{"compound": "monoclinic Rb₂Li₂CeTe₄", "space_group": "C2/m, monoclinic", "method": "r²SCAN+rVV10", "electron effective mass along the b axis [mₑ]": 20}
{"compound": "tetragonal Zr₂AuIn", "space_group": "P4/mmm, tetragonal", "method": "r²SCAN", "interband ε2 at 0.5 eV": 64, "interband ε2 at 0.75 eV": 45, "interband ε2 at 1 eV": 38, "interband ε2 at 1.25 eV": 27, "interband ε2 at 1.5 eV": 20, "interband ε2 at 2 eV": 12}
{"compound": "tetragonal Y₅Sc₄In₄", "space_group": "I4/m, tetragonal", "method": "r²SCAN", "shortest Sc–In distance [angstrom]": 3.02, "shortest Y–In distance [angstrom]": 3.18}
{"compound": "orthorhombic Y₈Ru₃Pt₂", "space_group": "Cmmm, orthorhombic", "method": "r²SCAN", "shortest Y–Ru distance [angstrom]": 2.91, "shortest Y–Pt distance [angstrom]": 2.98}
{"compound": "monoclinic FeOF", "space_group": "P2₁/c, monoclinic", "method": "r²SCAN+U shifted to the HSE06 gap", "refractive index at 589 nm in a direction 6° from the a axis": 2.00, "n (E ∥ b, λ = 589 nm)": 2.09, "principal refractive index at 589 nm (axis nearly normal to the ab plane)": 2.15}
{"compound": "trigonal SrCuPdF₆", "space_group": "P312, trigonal", "method": "r²SCAN", "first-order pressure coefficient of the electronic gap [meV/GPa]": -9.1, "calculated V(dE_g/dV) [eV]": 0.61, "calculated direct-gap volume deformation potential aV [eV]": 0.43, "volume scaling exponent of the magnetic moment": 0.02, "hydrostatic bulk modulus [GPa]": 66.6}
{"compound": "half-Heusler LiCdSb", "method": "r²SCAN+rVV10", "shortest Cd–Sb distance [angstrom]": 2.88, "shortest Li–Sb distance [angstrom]": 2.88}
{"compound": "cubic KBaIrH₆", "space_group": "F-43m, cubic", "method": "r²SCAN shifted to the HSE06 gap with spin–orbit coupling", "lowest photon energy with direct absorption coefficient α_dir ≥ 10 μm⁻¹ [eV]": 5.32, "direct-transition absorption coefficient α(589 nm) [per μm]": 0.00, "theoretical maximum power conversion efficiency of a 0.5 μm thick solar cell from direct absorption [%]": 0.0}
{"compound": "tetragonal TaV₂W₂Si₁₀", "space_group": "I4/mmm, tetragonal", "method": "r²SCAN", "electronic density of states at the Fermi level N(EF) [per eV per atom]": 0.25}
{"compound": "orthorhombic Y₆Ir₅Au", "space_group": "Cmmm, orthorhombic", "method": "r²SCAN", "4d-projected local density of states at the Fermi level per eV per yttrium atom": 0.30, "5d-projected local density of states at the Fermi level per eV per iridium atom": 0.43, "5d-projected local density of states at the Fermi level per eV per gold atom": 0.094}
{"compound": "tetragonal Sc₂Ir₅B₂P", "space_group": "P4/mbm, tetragonal", "method": "r²SCAN", "interband ε2 at 3 eV": 17, "interband ε2 at 5 eV": 14}
{"compound": "triclinic C₁₉H₁₅N₂P", "space_group": "P-1, triclinic", "method": "r²SCAN+rVV10", "nitrogen 2p occupation number per atom": 3.8, "centroid of the occupied N 2p PDOS (E_VBM = 0) [eV]": -4.66}
{"compound": "orthorhombic Rh₂HfSi", "space_group": "Cmcm, orthorhombic", "method": "r²SCAN", "4d-projected local density of states at the Fermi level per eV per rhodium atom": 0.47, "5d-projected local density of states at the Fermi level per eV per hafnium atom": 0.58, "3p-projected local density of states at the Fermi level per eV per silicon atom": 0.24}
{"compound": "tetragonal Ba₂OSe", "space_group": "I-42d, tetragonal", "method": "r²SCAN+rVV10", "electron density-of-states effective mass [mₑ]": 0.32, "CB effective density of states at 300 K [cm⁻³]": 4.6e+18, "E_CB2 − E_CB1 [eV]": 0.64, "effective mass of holes [mₑ]": 2.6, "hole density-of-states effective mass [mₑ]": 8.8, "hole effective density of states (Nv) at 300 K [cm⁻³]": 6.5e+20}
{"compound": "BaLaZn2", "space_group": "P4/mmm", "method": "r²SCAN", "remark": "metallic, and in good metals electrons carry most of the heat", "bulk/shear modulus ratio": 1.60, "longitudinal sound velocity [km s⁻¹]": 3.32, "shear-wave speed cs [km s⁻¹]": 1.94, "Debye sound velocity vD [km s⁻¹]": 2.15, "TD [K]": 206, "minimum lattice thermal conductivity κ_min [W m⁻¹ K⁻¹]": 0.42}
{"compound": "La4NiSn2", "space_group": "P21/m", "method": "r²SCAN", "lanthanum 5d occupation number per atom": 2.1, "centre of gravity of the occupied La 5d states with respect to the Fermi energy [eV]": -1.74, "lanthanum 4f occupation number per atom": 0.2, "centre of gravity of the occupied La 4f states with respect to the Fermi energy [eV]": -1.47, "nickel 3d occupation number per atom": 8.8, "centre of gravity of the occupied Ni 3d states with respect to the Fermi energy [eV]": -2.59}
{"compound": "orthorhombic NaMnPdO₄", "space_group": "Imma, orthorhombic", "method": "HSE06", "calculated minimum direct band gap [eV]": 2.45}
{"compound": "alpha-Li₂MnSnS₄", "method": "r²SCAN", "electric field gradient (EFG) Vzz at manganese nuclei [×10²¹ V/m²]": -0.83, "Mn quadrupolar asymmetry parameter ηQ": 0.25, "Mn quadrupolar coupling constant CQ (absolute value) [MHz]": 6.63, "position of the highest-frequency peak in the manganese NQR spectrum [MHz]": 1.96, "electric field gradient (EFG) Vzz at tin nuclei [×10²¹ V/m²]": 0.88, "Sn quadrupolar asymmetry parameter ηQ": 0.39}
{"compound": "Cs2LiAmI6", "space_group": "Fm-3m", "method": "r²SCAN+rVV10", "I quadrupolar asymmetry parameter ηQ": 0.21, "I quadrupolar coupling constant CQ (absolute value) [MHz]": 241, "position of the highest-frequency peak in the iodine NQR spectrum [MHz]": 71.7}
{"compound": "triclinic C₁₇H₁₇BrN₂", "space_group": "P-1, triclinic", "method": "r²SCAN+rVV10 shifted to the HSE06 gap", "lowest photon energy with direct absorption coefficient α_dir ≥ 1 μm⁻¹ [eV]": 4.32, "calculated blueshift of the absorption onset from the bandgap [eV]": 0.07, "lowest photon energy with direct absorption coefficient α_dir ≥ 10 μm⁻¹ [eV]": 4.44, "direct-transition absorption coefficient α(589 nm) [per μm]": 0.00, "theoretical maximum power conversion efficiency of a 0.5 μm thick solar cell from direct absorption [%]": 0.0}
{"compound": "orthorhombic K₂Ni₃S₄", "space_group": "Fddd, orthorhombic", "method": "HSE06", "calculated minimum direct band gap [eV]": 2.45, "bandgap calculated with spin–orbit coupling (SOC) [eV]": 2.20}
{"compound": "rhombohedral YUC₂", "space_group": "R-3m, rhombohedral", "method": "r²SCAN", "formation energy [eV per atom]": -0.44}
{"compound": "monoclinic Ba₂Pd₂In", "space_group": "C2/c, monoclinic", "method": "r²SCAN", "interband ε2 at 3 eV": 7.6, "interband ε2 at 5 eV": 4.3}
{"compound": "Sc3Mn2RhSi3", "space_group": "Amm2", "method": "r²SCAN", "silicon 3p occupation number per atom": 3.4, "centre of gravity of the occupied Si 3p states with respect to the Fermi energy [eV]": -3.06}
{"compound": "La2CoCrO6", "space_group": "R-3", "method": "r²SCAN+U", "electron density-of-states effective mass [mₑ]": 3.5, "CB effective density of states at 300 K [cm⁻³]": 1.6e+20, "energy difference from the first conduction band to the next with the same spin [eV]": 0.00, "energy separation to the opposite-spin conduction band minimum [eV]": 0.27, "effective mass of holes [mₑ]": 4.0, "hole density-of-states effective mass [mₑ]": 5.4}
{"compound": "tetragonal Rh₂CrSi", "space_group": "I4/mmm, tetragonal", "method": "r²SCAN", "interband ε2 at 3 eV": 21, "interband ε2 at 5 eV": 10}
{"compound": "monoclinic Sr₃Cu₄Zn₄", "space_group": "C2/m, monoclinic", "method": "r²SCAN", "4d-projected local density of states at the Fermi level per eV per strontium atom": 0.69, "3d-projected local density of states at the Fermi level per eV per copper atom": 0.070, "3d-projected local density of states at the Fermi level per eV per zinc atom": 0.006}
{"compound": "orthorhombic Ba₂GaZrSe₅", "space_group": "Cmc2₁, orthorhombic", "method": "r²SCAN+rVV10", "shortest Ga–Se distance [angstrom]": 2.37, "shortest Zr–Se distance [angstrom]": 2.59, "shortest Ba–Se distance [angstrom]": 3.23}
{"compound": "KIn3Cr2O8(OH)6", "space_group": "R-3m", "method": "r²SCAN", "me* [mₑ]": 7.10}
{"compound": "tetragonal WMnRh₂", "space_group": "P4/mmm, tetragonal", "method": "r²SCAN", "magnetic moment per atom [μ_B/atom]": 0.65}
{"compound": "triclinic K₂CaCr₂O₈·2H₂O", "space_group": "P-1, triclinic", "method": "HSE06", "calculated minimum direct band gap [eV]": 4.52, "bandgap calculated with spin–orbit coupling (SOC) [eV]": 4.51}
{"compound": "monoclinic LaIrPdSn₂", "space_group": "P2₁/m, monoclinic", "method": "r²SCAN", "plasma frequency [eV]": 4.17, "r.m.s. Fermi speed [×10⁵ m/s]": 5.22, "ρλ [×10⁻¹⁶ Ω m²]": 15.4, "smallest intraband plasma frequency [eV]": 2.80, "maximum Drude plasma frequency [eV]": 4.77, "resistivity × MFP along the best axis [×10⁻¹⁶ Ω m²]": 11.9}